Simulation summary

Meep, on r²SCAN with the gap of HSE06 predicts that CaPt3O6 [#65] (gap: HSE06, wavelength: 193, period: 100, width: 30, height: 150) has a wire grid polariser extinction ratio (ER) at 193 nm of 35.6 dB and a WGP transmittance T at λ = 193 nm of 27 %. Meep, on r²SCAN with the gap of HSE06 gives nickel(II) hexacyanoplatinate(IV) (NiPt(CN)6) [#225] a wire grid polariser extinction ratio (ER) at 193 nm of 1.5 dB and a WGP transmittance T at λ = 193 nm of 87 %. Meep, on r²SCAN with the gap of G₀W₀@r²SCAN predicts that Pb3MoO6 [#15] (gap: G0W0, wavelength: 193, period: 100, width: 30, height: 150) has a wire grid polariser extinction ratio (ER) at 193 nm of 38.8 dB and a WGP transmittance T at λ = 193 nm of 26 %.